Compound  Symmetry  Case  Theory  Remark  Result
H_i defect in amorphous In-Ga-Zn oxide, cation ratio In:Ga:Zn = 2:3:1  -  174-atom sample no. 3  r²SCAN + transition-state theory  a learned potential made the glass; not checked against measurements  ratio of proton to deuteron diffusion coefficients at 100 °C 3.7; ratio of proton to deuteron diffusion coefficients at 300 °C 1.9; ratio of proton to deuteron diffusion coefficients at 400 °C 1.7
m-ZrO$_2$  -  $\mathrm{Sc_{Zr}}$–$\mathrm{H_{i}}$ pair, charge 0, atom: Sc with 7 O at 2.10 to 2.21 Å and 1 H at 2.24 Å, part of the defect  r²SCAN ΔSCF  such values missed their lab check, which had only other elements  Sc 2p binding energy minus that of scandium substituting for zirconium in charge state -1 0.27 eV; Sc 2p initial-state CLS vs. Sc_Zr (q = -1) 0.29 eV; final-state relaxation contribution to the Sc 2p BE shift (reference: Sc on the Zr sublattice at charge -1) -0.02 eV
amorphous In-Ga-Zn oxide (In:Ga:Zn = 3:1:1)  -  O atom (neighbours Ga at 1.85 Å (which has 5 O), In at 2.09 Å (5 O), In at 2.21 Å (6 O)), defect-free, quenched sample 7, 1 eV broadening, energy scale calibrated to ZnO's measured peak  LAK with a full core hole on r²SCAN geometries  such values missed their lab check; a learned potential made the glass  O K-edge absorption onset at a cross section of 0.25 Mb 531.30 eV; normalized first moment of the O K-edge XAS spectrum over 528–548 eV 538.64 eV; O K-edge NEXAFS peak position (1st of 3) 533.4 eV; energy of the 2nd of 3 peaks in the O K-edge XANES 538.2 eV; photon energy at the 3rd of 3 O K-edge absorption maxima 546.0 eV
F-covered Si(100)-p(2×1) with all dimers doubly occupied (one F per dimer Si)  -  Cl atom (bonded to Al) of intact adsorbed AlMe2Cl, coverage 0.85 per nm²  r²SCAN+rVV10  at best metastable, as a reacted form is lower  length of the Cl–Al bond 2.20 Å; perpendicular height above the outermost heavy atom of the adsorbate-free substrate -0.1 Å
SiO$_2$/4H-SiC structure with polar interfaces  -  C atom (bonded to 3 Si at 1.77 to 1.79 Å; 2.4 Å from the defect's centre; 1.0 Å into the 4H-SiC from the interface at the Si face (0001) of 4H-SiC) at a Si vacancy with added 2 H (charge -2; 3.4 Å into the 4H-SiC from the interface at the Si face (0001) of 4H-SiC) in a stack  HSE  one small model of the interface  ground-state intrinsic atomic orbital charge q$_{IAO}$ of C -1.23 e
surface reaction Ir(CH$_2$CHCH$_2$)(CO)$_3$_ads → Ir(CH$_2$CHCH)(CO)$_3$_ads + H_ads on Ir(211) with 5.5 × 10¹⁴ cm⁻² of preadsorbed H  -  1.82 nm² cell  harmonic transition-state theory on optB88-vdW//rev-vdW-DF2  the same calculation in rev-vdW-DF2 missed its lab check on clean surfaces' barriers; may be too fast, as any rise to the separated fragments isn't counted  log10 of the probability of reaction per impinging gas molecule at 300 °C, provided the layer does not block it 0.0
MgO  -  $\mathrm{Ga_{Mg}}$–$\mathrm{Na_{Mg}}$ pair, charge -1, spin 1/2, about C2v symmetry, nucleus: O with 5 Mg at 2.03 to 2.10 Å and 1 Ga at 2.29 Å, 2.29 Å from the atom with the most spin, mean of 2 alike  PBEsol on HSE06 geometries  this charge is never the stable one  a$_{iso}$(¹⁷O) -105 MHz; ¹⁷O anisotropic hfi parameter (A∥ − a)/2 -9.28 MHz; ¹⁷O C$_Q$ -0.92 MHz; N↑ − N↓ in the atom's Voronoi cell 0.071 electrons
(0001)-oriented β-Si$_3$N$_4$ capped with Cl and NH at respective areal densities of 6.0 and 6.0 per nm²  -  etch step (*N)2(*NH)SiCl + HF(g) + HF(g) → (*N)2SiClF + *NH2 + HF(g) (HF breaking the Si-N back bond (to *NH), with a second HF as the proton's relay), 1.50 nm² cell  r²SCAN+rVV10  the path runs on past a lower adduct  outward surface dipole change per cell from before to after the step, with any gas-phase product removed -0.11 e Å
gaseous SiF3(NEt2)  -  name: (diethylamino)trifluorosilane  binary-encounter-Bethe (BEB) theory on Hartree-Fock orbitals with an ωB97M-V threshold  this method missed its lab check  maximum total ionisation cross section by electron impact 16.6 Å²
gas-phase dissociative electron attachment e⁻ + CoEt(CO)4 → Co(CO)4 + C2H5⁻  -  -  ωB97M-V//ωB97X-D3(BJ)  not checked against measurements; the double hybrid and the other functionals disagree  thermochemical reaction threshold ΔE(0 K) 1.71 eV
GaN  -  $\mathrm{As_{N}}$–$\mathrm{P_{N}}$ pair, charge +1, spin 1/2, about C1 symmetry, nucleus: Ga with 3 N at 1.92 to 1.93 Å and 1 As at 2.29 Å, 2.29 Å from the atom with the most spin, the higher in isotropic coupling's size of 2 such  HSE  the isotropic part lacks core polarization  gallium-69 contact hyperfine constant -32.4 MHz; anisotropic part (A∥ − a$_{iso}$)/2 of the ⁶⁹Ga hyperfine interaction -1.32 MHz
aqueous cleavage of the Si-Si bond of SiH-Si at a corner of a ten-atom cage cut from silicon and capped with H, as on a (111) face (a cluster model of silicon) by water (helped by H3PO4)  -  3 further explicit waters, etchant at 1 mol/L, associative path  r²SCAN-D4/SMD//B3LYP-D4  this method missed its lab check  overall free-energy barrier ΔG‡ (25 °C, largest climb from the reactants or any earlier minimum) 160.3 kJ/mol; log10 of the Eyring rate constant per bond (s⁻¹) at 25 °C and 1 M etchant -15.3
monoclinic HfO2  P21/c  Al on Hf's site next to W on Hf's site, charge -1, spin 1, about C1 symmetry, nucleus: Hf with 7 O at 2.02 to 2.32 Å, 3.35 Å from the atom with the most spin  PBEsol on HSE06 geometries  hardly checked against measurements for such a metal; the isotropic part lacks core polarization  Hf-177 isotropic HFCC 7.45 MHz; axial part (A∥ − A$_{iso}$)/2 of the ¹⁷⁷Hf hyperfine tensor -0.17 MHz
bare α-Al2O3(0001)  -  N atom (bonded to C and Ta) of intact adsorbed Ta(NtBu)(NEt2)3, coverage 0.73 per nm²  r²SCAN on r²SCAN+rVV10 geometries  partly dissociated, with a bond stretched by over 18%  ground-state Bader charge of N -1.21 e; Bader atomic charge q(N) in the core-hole final state, hole charge counted -1.10 e; change in adsorbate Bader electron population from the ground state to the core-hole state (overestimates electron transfer) 0.17
bixbyite Y$_2$O$_3$  -  $\mathrm{V_{Y}}$ defect, on the Y site with 6 O neighbours at a mean 2.28 Å, net spin 1 μB at charge -2 and 0 μB at charge -3  HISS  one charge is never the lowest (negative U); the host also self-traps holes; such values missed their lab check  vertical emission energy for radiative hole capture at charge state -3 0.81 eV; vertical optical ionization energy, hole to the valence band, initial charge state -2 3.69 eV
Na$_2$Si$_2$O$_5$ glass  -  one triplet O2 molecule, at one cell's lowest site, centred 2.54 Å from the nearest atom of the undisturbed glass, closest contact O to Na 2.42 Å  rev-vdW-DF2 on r²SCAN+rVV10 geometries  not checked against measurements; a learned potential made the glass; the search can miss sites where the gas takes an electron or reacts  E$_{sol}$ (vs. free gas, < 0 if bound) -0.02 eV
amorphous In-Ga oxide (In:Ga = 1:5)  -  Ga atom (bonded to 4 O; 3.48 Å from the defect) at an O vacancy (charge +2; the missing O was bonded to 3 Ga; nearest metals Ga at 1.8 Å, Ga at 2.0 Å, Ga at 2.3 Å, Ga at 2.5 Å and Ga at 3.2 Å)  r²SCAN  not checked against measurements; a learned potential made the glass; includes a lasting rearrangement of the glass; without the cell's charged background, about 0.2 eV higher per unit of positive charge; with the core hole its sign may differ  initial-state ΔBE(Ga 1s) vs. the Ga mean in the defect-free film 0.06 eV; Ga 1s binding energy shift in the initial-state approximation, relative to the same atom without the defect 0.13 eV
bare W(110) slab  -  C atom (in C2H6Ga; bonded to 3 H and Ga) of the adsorbed product of the step GaMe3 → GaMe2* + Me*, coverage 0.88 per nm²  r²SCAN+rVV10  the product may have lower forms  length of the C–H bond 1.09 Å; length of the C–Ga bond 1.97 Å; perpendicular height above the outermost heavy atom of the adsorbate-free substrate 3.7 Å
ordered Mg$_{0.75}$Cd$_{0.25}$Te  P$\bar{4}$3m, #215  $\mathrm{Si_{i}}$ defect, an ordered alloy  HSE  a lower state may be missing; the guest may have taken a host atom's site; a further charge may be stable; this method missed its lab check  highest stable defect charge state 4 e
a-In-Ga-O (cation ratio In:Ga = 2:1)  -  O atom (neighbours Ga at 1.95 Å (which has 4 O), In at 2.23 Å (6 O), In at 2.24 Å (5 O), In at 2.35 Å (6 O); 2.42 Å from the defect) at an O vacancy (charge 0; the missing O was bonded to 2 In and 1 Ga; nearest metals In at 1.9 Å, In at 2.1 Å, Ga at 2.2 Å, In at 3.6 Å and In at 3.6 Å), 1 eV broadening, energy scale calibrated to ZnO's measured peak  r²SCAN with a full core hole  such values missed their lab check; a learned potential made the glass; it may ionize in a larger cell  O K-edge absorption onset at a cross section of 0.25 Mb 531.37 eV; normalized first moment of the O K-edge XAS spectrum over 528–548 eV 538.17 eV; O K-edge NEXAFS peak position (1st of 3) 533.5 eV; energy of the 2nd of 3 peaks in the O K-edge XANES 539.0 eV; photon energy at the 3rd of 3 O K-edge absorption maxima 546.1 eV
beta-Ga$_2$O$_3$  C2/m, #12  $\mathrm{Al_{Ga}}$–$\mathrm{V_{O}}$ pair, on the Ga site with 6 O neighbours at a mean 2.00 Å and the O site with 4 Ga neighbours at a mean 2.01 Å, net spin 0 μB at charge +2 and 1 μB at charge +1, in a metastable form at charge +1  HISS  one charge is never the lowest (negative U); it has rearranged away from the named sites; the pair isn't bound at some charges; the host also self-traps holes; such barriers missed their lab check, and real ones can be far lower  ΔE$_b$ for hole capture, q = +1 (classical, from potential energy curves along the configuration coordinate) 2.11 eV
amorphous Al2O3 on amorphous SiO2  -  O atom (bonded to 3 Al at 1.81 to 1.88 Å; 1.8 Å from the defect's centre; 3.6 Å into the amorphous Al2O3 from the interface) at an O vacancy (charge +2; 5.2 Å into the amorphous Al2O3 from the interface) in a stack  r²SCAN ΔSCF on HSE06 geometries  atoms' shifts narrowly missed their lab check; one small model of the interface; includes a wider rearrangement of the stack  defect-induced shift in the O 1s binding energy of the same atom 0.94 eV
α-cristobalite SiO2(101) with 4.9 single silanols per nm²  -  reaction O-Zr(NEtMe)3* + H2O + H2O → O-Zr(NEtMe)2(OH)* + HNEtMe + H2O (co-reactant's ligand exchange; following O-H* + Zr(NEtMe)4 → O-Zr(NEtMe)3* + HNEtMe; the grafted Zr is bonded to one O and one OH of the surface), 1.63 nm² cell  HSE06-D3(BJ)//r²SCAN+rVV10  not checked against measurements; other bonds change too  reaction energy from separated reactants to separated products -1.55 eV; ΔE (separated reactants → adsorbed products, before desorption) -2.00 eV; ΔE$_{des}$ of both gas products 0.45 eV
amorphous Ga-Zn oxide (Ga:Zn = 5:1)  -  O atom (bonded to 3 Ga; 3.35 Å from the defect) at an O vacancy (charge 0; the missing O was bonded to 3 Ga; nearest metals Ga at 1.5 Å, Ga at 1.7 Å, Ga at 2.4 Å, Ga at 3.1 Å and Ga at 3.4 Å)  LAK on r²SCAN geometries  such values missed their lab check; a learned potential made the glass  ¹⁷O quadrupolar coupling constant C_Q 5.58 MHz